Relaxed structures from a DFT study of these cases:
- the reaction Hf(HCOO)3* + F* + HCOOH(g) → Hf(HCOO)4* + HF(g) at a top Hf atom (originally bonded to 6 F; already out on the surface, 6.3 Å from its lattice site) on fluorinated monoclinic HfO2(-111), with 18.3 F per nm²
- the reaction Hf(HCOO)4* → Hf vacancy + Hf(HCOO)4(g) at a top Hf atom (originally bonded to 6 F; already out on the surface, 6.3 Å from its lattice site) on fluorinated monoclinic HfO2(-111), with 18.3 F per nm²
- the reaction Hf* + 4 F* → Hf vacancy + HfF4(g) at a top Hf atom (originally bonded to 6 F; already out on the surface, 6.3 Å from its lattice site) on fluorinated monoclinic HfO2(-111), with 18.3 F per nm²
- the reaction Hf* + 4 F* + 4 HCOOH(g) → Hf vacancy + Hf(HCOO)4(g) + 4 HF(g) at a top Hf atom (originally bonded to 6 F; already out on the surface, 6.3 Å from its lattice site) on fluorinated monoclinic HfO2(-111), with 18.3 F per nm²
- a top Hf atom (originally bonded to 6 F; already out on the surface, 6.3 Å from its lattice site) carrying 3 HCOO (the surface has 3 F fewer) on fluorinated monoclinic HfO2(-111), with 18.3 F per nm²
- a top Hf atom (originally bonded to 6 F; already out on the surface, 6.3 Å from its lattice site) carrying 4 HCOO (the surface has 4 F fewer) on fluorinated monoclinic HfO2(-111), with 18.3 F per nm²

They can include metastable forms and reference structures, such as a clean host or a free molecule. Learned potentials proposed many of the starting structures, and made any amorphous part.

A slab (C4F44H4Hf36O56), relaxed in r2SCAN+rVV10 with the first 48 atoms held:
144
Lattice="11.8704 0 0 -4.9449 11.0328 0 0 0 30" pbc="T T F"
F 9.338 1.95 6.002
F 3.736 5.632 6
F -1.868 9.308 6
F 6.496 1.331 6.55
F 0.893 5.012 6.549
F 7.156 8.689 6.55
F 2.478 2.904 6.79
F 8.741 6.584 6.793
F 3.136 10.257 6.793
F -0.059 2.375 6.91
F 6.208 6.051 6.912
F 0.603 9.726 6.913
F 7.902 3.656 7.112
F 2.297 7.333 7.113
F -3.308 11.009 7.113
F 10.588 0.273 7.436
F 4.982 3.952 7.436
F -0.624 7.63 7.437
O 4.238 0.622 7.831
Hf 9.644 2.478 7.787
O -1.368 4.301 7.831
Hf 4.039 6.155 7.787
O 4.898 7.978 7.832
Hf -1.566 9.832 7.787
Hf 6.326 0.195 8.047
Hf 0.721 3.875 8.045
Hf 6.986 7.552 8.046
Hf 3.796 2.488 8.232
Hf -1.809 6.166 8.234
Hf 4.457 9.844 8.233
F 8.348 0.873 8.5
F 2.743 4.551 8.499
F -2.862 8.229 8.502
Hf 0.484 0.349 8.714
Hf 6.749 4.027 8.713
Hf 1.143 7.705 8.713
F 1.806 2.053 8.871
O 5.873 2.157 8.941
F 8.072 5.729 8.873
O 0.267 5.835 8.941
F 2.467 9.407 8.875
O 6.533 9.512 8.942
O -0.677 2.062 9.205
O 5.588 5.74 9.205
O -0.017 9.419 9.206
O 8.494 3.226 9.455
O 2.889 6.904 9.455
O -2.716 10.583 9.456
O 3.805 2.895 10.184
O -1.807 6.563 10.18
O 4.475 10.277 10.167
O 6.61 0.208 10.512
O 0.996 3.867 10.502
O 7.26 7.551 10.504
O 0.212 0.262 10.805
O 6.478 3.931 10.799
O 0.863 7.601 10.818
Hf 5.498 1.978 11.105
Hf -0.11 5.656 11.119
Hf 6.151 9.333 11.109
O 4.847 7.778 11.23
O 4.214 0.416 11.271
Hf -0.268 2.298 11.261
O -1.387 4.083 11.32
Hf 5.954 6.001 11.299
Hf 0.367 9.668 11.316
Hf 8.539 3.476 11.445
O 9.655 1.7 11.527
Hf 2.917 7.143 11.5
O -1.579 9.038 11.542
Hf -2.679 10.848 11.524
O 4.016 5.348 11.553
Hf 8.375 0.11 11.733
Hf -2.855 7.48 11.738
Hf 2.749 3.761 11.774
O 1.753 1.832 12.046
O 7.999 5.507 12.019
O 2.416 9.187 11.99
O 7.291 1.94 12.334
O -3.968 9.286 12.324
O 1.623 5.579 12.35
O 5.11 10.212 12.642
O 4.473 2.843 12.663
O -1.167 6.531 12.66
F -0.152 2.618 13.335
O 5.952 6.383 13.343
O 0.413 9.937 13.38
F 8.83 3.716 13.563
O 3.234 7.359 13.601
O -2.255 11.002 13.634
O 2.99 10.959 13.825
O 2.424 3.636 13.905
O -3.238 7.343 13.851
Hf 7.567 5.429 14.084
Hf 2.146 9.112 14.103
O 0.204 0.053 14.322
Hf 1.472 1.659 14.275
O 6.485 3.727 14.252
F 0.756 7.407 14.311
Hf 7.72 1.974 14.539
F 5.596 1.307 14.579
O 9.631 1.62 14.598
Hf 4.541 3.338 14.63
F -0.024 5.135 14.561
Hf 2.017 5.592 14.625
F 6.185 8.697 14.564
Hf -3.555 9.346 14.599
Hf 5.163 10.816 14.613
Hf -1.3 6.838 14.658
O 4.089 5.233 14.982
O -1.508 8.792 15
Hf 4.814 7.124 15.108
Hf -0.702 10.647 15.109
F 3.353 1.784 15.337
F 9.24 5.441 15.306
F 3.939 9.205 15.336
F 6.617 6.109 15.741
F 1.065 9.552 15.755
F 0.727 2.252 15.932
F 2.681 7.162 15.882
F -2.73 10.769 15.959
F 8.228 3.269 16.12
O 7.462 0.741 16.255
F 7.942 8.527 16.289
F 1.766 4.797 16.351
O 10.474 0.017 16.714
O 5.396 3.272 16.652
O -0.749 6.5 16.72
F 4.598 0.166 16.918
F 4.976 7.433 16.983
C 7.304 0.625 17.496
C 10.889 0.905 17.493
C 5.721 4.142 17.5
C -0.841 5.576 17.558
H 5.026 4.963 17.718
O 10.254 1.955 17.799
O -1.879 4.876 17.757
H 1.912 10.73 17.861
H -0.008 0.759 17.973
O 6.808 4.149 18.147
Hf 8.719 3.29 18.157
H 0.037 5.364 18.178
O 7.635 1.491 18.344
F 8.864 3.47 20.031

A slab (C4F44H4Hf36O56), relaxed in r2SCAN+rVV10 with the first 48 atoms held:
144
Lattice="11.8704 0 0 -4.9449 11.0328 0 0 0 30" pbc="T T F"
F 9.338 1.95 6.002
F 3.736 5.632 6
F -1.868 9.308 6
F 6.496 1.331 6.55
F 0.893 5.012 6.549
F 7.156 8.689 6.55
F 2.478 2.904 6.79
F 8.741 6.584 6.793
F 3.136 10.257 6.793
F -0.059 2.375 6.91
F 6.208 6.051 6.912
F 0.603 9.726 6.913
F 7.902 3.656 7.112
F 2.297 7.333 7.113
F -3.308 11.009 7.113
F 10.588 0.273 7.436
F 4.982 3.952 7.436
F -0.624 7.63 7.437
O 4.238 0.622 7.831
Hf 9.644 2.478 7.787
O -1.368 4.301 7.831
Hf 4.039 6.155 7.787
O 4.898 7.978 7.832
Hf -1.566 9.832 7.787
Hf 6.326 0.195 8.047
Hf 0.721 3.875 8.045
Hf 6.986 7.552 8.046
Hf 3.796 2.488 8.232
Hf -1.809 6.166 8.234
Hf 4.457 9.844 8.233
F 8.348 0.873 8.5
F 2.743 4.551 8.499
F -2.862 8.229 8.502
Hf 0.484 0.349 8.714
Hf 6.749 4.027 8.713
Hf 1.143 7.705 8.713
F 1.806 2.053 8.871
O 5.873 2.157 8.941
F 8.072 5.729 8.873
O 0.267 5.835 8.941
F 2.467 9.407 8.875
O 6.533 9.512 8.942
O -0.677 2.062 9.205
O 5.588 5.74 9.205
O -0.017 9.419 9.206
O 8.494 3.226 9.455
O 2.889 6.904 9.455
O -2.716 10.583 9.456
O 3.801 2.902 10.177
O -1.807 6.546 10.18
O 4.477 10.298 10.167
O 6.608 0.207 10.503
O 0.996 3.869 10.504
O 7.262 7.535 10.512
O 0.212 0.265 10.801
O 6.48 3.939 10.798
O 0.877 7.615 10.82
Hf 5.492 1.985 11.116
Hf -0.103 5.657 11.119
Hf 6.145 9.338 11.117
O 4.854 7.783 11.235
O 4.21 0.415 11.263
Hf -0.267 2.306 11.252
O -1.383 4.082 11.348
Hf 5.964 5.995 11.308
Hf 0.371 9.676 11.305
Hf 8.53 3.471 11.463
O 4.022 5.365 11.544
Hf 2.926 7.156 11.502
O -1.581 9.034 11.518
Hf -2.676 10.828 11.498
O 9.665 1.702 11.577
Hf 8.369 0.131 11.731
Hf -2.851 7.474 11.735
Hf 2.772 3.777 11.773
O 1.743 1.834 12.036
O 2.439 9.226 11.999
O 8.018 5.463 12.065
O 7.281 1.945 12.321
O 1.642 5.597 12.338
O -3.97 9.283 12.305
O 4.459 2.851 12.645
O -1.144 6.558 12.644
O 5.094 10.225 12.65
O 5.956 6.367 13.346
F -0.232 2.513 13.352
O 0.429 9.93 13.361
F 8.858 3.586 13.646
O 3.223 7.388 13.604
O -2.262 10.978 13.592
O -3.241 7.34 13.811
O 8.019 0.031 13.891
O 2.384 3.621 13.894
Hf 7.544 5.416 14.124
Hf 2.16 9.141 14.087
O 0.196 0.059 14.247
Hf 1.505 1.612 14.163
O 6.487 3.702 14.303
F 5.571 1.274 14.444
F -0.013 5.132 14.436
F 0.78 7.438 14.353
F 6.168 8.69 14.502
Hf 2.012 5.599 14.609
Hf -1.289 6.843 14.641
Hf -3.573 9.315 14.582
Hf 5.193 10.795 14.646
Hf 7.67 1.993 14.669
Hf 4.518 3.343 14.673
O 4.062 5.248 14.926
O -1.502 8.803 14.953
Hf 4.803 7.117 15.144
Hf -0.704 10.651 15.088
F 3.317 1.704 15.256
F 9.18 5.542 15.342
F 3.917 9.221 15.319
O 9.585 1.527 15.353
F 1.109 9.647 15.733
F 6.56 6.099 15.754
O 0.712 2.235 15.938
F 2.717 7.127 15.908
F -2.811 10.745 15.919
F 8.215 3.382 16.215
F 8.012 8.374 16.223
F 1.739 4.763 16.32
O 7.067 1.033 16.396
F 5.057 3.062 16.509
O -0.645 6.431 16.638
O 5.928 10.338 16.564
O -1.176 4.277 16.804
F 4.43 0.036 16.946
F 5.014 7.583 16.978
C 0.884 2.152 17.19
C -0.775 5.358 17.297
Hf 9.697 2.531 17.463
C 6.919 1.327 17.631
H 1.903 2.066 17.583
C 5.539 10.516 17.75
O -0.071 2.161 17.985
O 9.864 0.499 18.14
H 6 0.979 18.105
O 7.764 1.948 18.293
H -0.528 5.396 18.364
H 5.759 9.724 18.473
F 9.665 3.469 19.105
